First-principles data

compound, space group, system, method, remark, result
trigonal FeAlF6, P-31c, "neutral iron on the aluminum site, periodic cell with 48 atoms", GGA-PBEsol, -, largest single-site spin moment (m_max) 4.075 μ_B
MgCeNi4, F-43m, -, PBEsol+SOC, "doubtful: the moment doesn't fit the electron count, so bands are partly filled on this k-mesh", largest single-site spin moment (m_max) 0.051 μ_B; max. abs. orbital moment on a single atom 0.016 μ_B
tetragonal strontium molybdate(VI), -, "hydrogen substituting for oxygen, with 2.5% hydrogen", r2SCAN+D3(BJ)-ATM, "doubtful: differences from other cells or methods may come from unequal k-meshes, smearings or other settings", largest single-site spin moment (m_max) 0.451 μ_B
monoclinic HfVSi2O7, C2, -, r2SCAN+D3(BJ)-ATM, -, largest single-site spin moment (m_max) 2.398 μ_B
CsNi2F6, I41/amd, -, HSE12s, -, largest single-site spin moment (m_max) 1.513 μ_B
triclinic NiSe2V2O10, P-1, -, SCAN+rVV10, -, largest single-site spin moment (m_max) 1.656 μ_B
Cs2RbFeF6, Fm-3m, -, vdW-DF2, -, largest single-site spin moment (m_max) 4.135 μ_B
double perovskite Sc2MnNiO6(010) surface, -, t_film = 10.7 Å, r²SCAN, not the ground state, largest single-site spin moment (m_max) 2.684 μ_B
La2FeAlO6, R-3, -, MS2, not the ground state, largest single-site spin moment (m_max) 0.828 μ_B
monoclinic NaCr5Se8, C2/m, -, SCAN+rVV10, -, largest single-site spin moment (m_max) 3.116 μ_B
hexagonal MnCu4In(10-10) surface, P63mc, t_film = 8.4 Å, HSE, doubtful: the result may have an error that comes from the set-up or the analysis, largest single-site spin moment (m_max) 4.456 μ_B
scheelite gadolinium orthovanadate(001) surface, -, t_film = 8.5 Å, HSE12s, -, largest single-site spin moment (m_max) 6.963 μ_B